C2H6Zn [P2_1/c], at 6 GPa by HSE06+D3 -> calculated smallest direct gap 5.643 eV